Compound  Space group  System  Method  Result
CsAu9Ga16(001)  P4/mmm  alt. termination  r2SCAN+rVV10  surface formation energy 0.59 J m-2
Cu2Ge2HI3  P3m1  -  HSE06+D3  magnetic moment 0.00 μ_B/atom